Calculated properties

FeNiF6 (R-3) | SevenNet-l3i5 (machine-learned potential) | shear modulus (VRH average) 28.22 GPa | isotropic Young's modulus in the Voigt–Reuss–Hill (VRH) scheme 61.45 GPa | C11 52.13 GPa | C12 -12.23 GPa | C13 25.24 GPa | C33 91.94 GPa
Al₂CuNiRh (No. 156), at a pressure of 3 GPa | r²SCAN | density of states N(E) averaged over approximately EF ± 0.2 eV 0.452 states/eV per atom